DFT results

Q: What does r2SCAN meta-GGA give for Ba3GaN3 (P63/m)?
A: The electrons per atom (filled shells, N 2p) is 4.5 and the band centre from the valence band top (filled shells, N 2p) is -1.19 eV.

Task: estimate the r2SCAN meta-GGA result for yttrium(III) phosphate (Cmcm).
Answer: electrons per atom (filled shells, Y 4d) 1.1, band centre from the valence band top (filled shells, Y 4d) -3.36 eV, electrons per atom (filled shells, P 3p) 1.0, band centre from the valence band top (filled shells, P 3p) -5.08 eV, electrons per atom (filled shells, O 2p) 5.0 and band centre from the valence band top (filled shells, O 2p) -2.74 eV

Task: estimate the r2SCAN meta-GGA result for InAl2Ge2 (P-3m1).
Answer: electrons per atom (filled shells, In 5s) 1.4, band centre from the Fermi level (filled shells, In 5s) -4.13 eV, electrons per atom (filled shells, In 5p) 1.4, band centre from the Fermi level (filled shells, In 5p) -4.52 eV, electrons per atom (filled shells, Al 3p) 1.8 and band centre from the Fermi level (filled shells, Al 3p) -4.71 eV

Q: What does r2SCAN+rVV10 give for Cs3Sr2PbBr9 (P-3m1)?
A: The electrons per atom (filled shells, Cs 5p) is 6.0, the band centre from the valence band top (filled shells, Cs 5p) is -7.20 eV, the electrons per atom (filled shells, Pb 6s) is 2.0, the band centre from the valence band top (filled shells, Pb 6s) is -5.83 eV, the electrons per atom (filled shells, Pb 6p) is 1.4 and the electrons per atom (filled shells, Br 4p) is 5.7.

Task: estimate the r2SCAN+rVV10 result for C11H10N2O2 (P21).
Answer: electrons per atom (filled shells, N 2p) 3.5 and band centre from the valence band top (filled shells, N 2p) -5.73 eV

Q: What does r2SCAN meta-GGA give for K3Ag(SCN)4 (P21/c)?
A: The electrons per atom (filled shells, N 2p) is 3.7, the band centre from the valence band top (filled shells, N 2p) is -3.20 eV, the electrons per atom (filled shells, S 3p) is 4.4 and the band centre from the valence band top (filled shells, S 3p) is -2.36 eV.

Q: What does r2SCAN meta-GGA give for Ta4C2AsP (P-6m2)?
A: The electrons per atom (filled shells, As 4p) is 3.7, the band centre from the Fermi level (filled shells, As 4p) is -4.51 eV, the electrons per atom (filled shells, P 3p) is 3.7 and the band centre from the Fermi level (filled shells, P 3p) is -4.70 eV.

Task: estimate the r2SCAN meta-GGA result for La2Ti2O7 (C2/m).
Answer: electrons per atom (filled shells, La 5d) 1.1, band centre from the valence band top (filled shells, La 5d) -2.05 eV, electrons per atom (filled shells, La 4f) 0.2, band centre from the valence band top (filled shells, La 4f) -1.15 eV, electrons per atom (filled shells, Ti 3d) 2.0 and band centre from the valence band top (filled shells, Ti 3d) -2.22 eV

Task: estimate the r2SCAN+rVV10 result for Hg2Sn3S8 (C2/m).
Answer: electrons per atom (filled shells, Hg 5d) 9.9, band centre from the valence band top (filled shells, Hg 5d) -6.35 eV, electrons per atom (filled shells, Sn 5s) 1.2, band centre from the valence band top (filled shells, Sn 5s) -7.84 eV, electrons per atom (filled shells, Sn 5p) 2.0 and electrons per atom (filled shells, S 3p) 4.7

Q: What does r2SCAN+rVV10 give for La2GeTe (Pmmn)?
A: The electrons per atom (filled shells, La 5d) is 2.0, the electrons per atom (filled shells, La 4f) is 0.1, the band centre from the Fermi level (filled shells, La 4f) is -1.25 eV, the electrons per atom (filled shells, Ge 4s) is 1.4, the band centre from the Fermi level (filled shells, Ge 4s) is -7.04 eV and the electrons per atom (filled shells, Ge 4p) is 3.1.

Task: estimate the r2SCAN+U result for Pu2O(AsO4)2 (C2221).
Answer: electrons per atom (filled shells, As 4p) 1.1, band centre from the valence band top (filled shells, As 4p) -5.44 eV, electrons per atom (filled shells, O 2p) 4.8 and band centre from the valence band top (filled shells, O 2p) -2.98 eV

Q: What does r2SCAN meta-GGA give for Ni3AgZn4 (R-3m)?
A: The electrons per atom (filled shells, Ni 3d) is 9.1, the band centre from the Fermi level (filled shells, Ni 3d) is -1.67 eV, the electrons per atom (filled shells, Ag 4d) is 9.8, the band centre from the Fermi level (filled shells, Ag 4d) is -5.79 eV, the electrons per atom (filled shells, Zn 3d) is 10 and the band centre from the Fermi level (filled shells, Zn 3d) is -7.52 eV.